DFT results

| compound | space group | system | theory | vacuum work function [eV] |
|---|---|---|---|---|
| Cr₂W | - | film with its surfaces parallel to the (001) planes, approximately 13 Å thick, with Mo on the outermost Cr sites | WC | 4.28 |
| (110)-oriented orthorhombic Ga₄Cu₂YCa surface | Amm2 | 3.6 Å thin film | DFT (LDA) | 2.89 |